Computed values

r²SCAN run on hexagonal Sc₅Si₃ (P6₃/mcm, hexagonal), face: (1 0 0), element: Si, rich: Si finished: E_surf of the energetically preferred (100) termination in the Si-rich limit = 1.61 J/m^2, share of Si in (100) as seen from above at the Si-rich limit = 37 %